Computed values

When Cr2Ge (#140) is calculated with r2SCAN, the calculated E_gap is 0.00 eV.
When MgTiS2Cl2 (P-3m1) is calculated with HSE06, the calculated E_gap is 1.08 eV.
When ZrP2O5F4 (#11) is calculated with HSE06, the calculated E_gap is 6.38 eV.
We ran r2SCAN+rVV10 on AuHgTe2 (#12) and found that its calculated E_gap is 0.00 eV.